Crystal & System & Theory & Hirshfeld charge of Ir in the first reactant [e] & R_P–H (reacting bond in reactant 2) [angstrom] & Mayer bond order in reactant 2 of the P–H bond involved in the reaction & Hirshfeld charge on P in the second reactant [e] \\
\hline
oxidative addition (OA) of gaseous PH$_3$ to gaseous Ir(acac)(CO)$_2$ giving gaseous IrH(acac)(PH$_2$)(CO)$_2$ & acac: acetylacetonate & ωB97X-D3(BJ) & 0.09 & 1.42 & 0.98 & 0.02 \\